At the r²SCAN+U level, InNi2O6Sb [R3, No. 146] shows a volume of 11 Å³/atom.
According to r2SCAN meta-GGA, As3NaSn2 [P-3m1, No. 164] has a volume of 24 Å³/atom.